Computed values

Crystal  Symmetry  System  Method  Result  measured
Ta2SrNa2Te7  I4/mmm  -  SevenNet-l3i5 (machine-learned potential)  minimum optical phonon frequency ω_min at the Γ point (imaginary modes negative) -50.55 cm⁻¹  -
Ti2SrPbO6  P4/mmm  fixed BaSrTi2O6 cell  DFT (PBE)  calculated VBM–CBM gap 1.57 eV  Pb0.5Sr0.5TiO3 (alloy): optical gap 3.55 eV (film)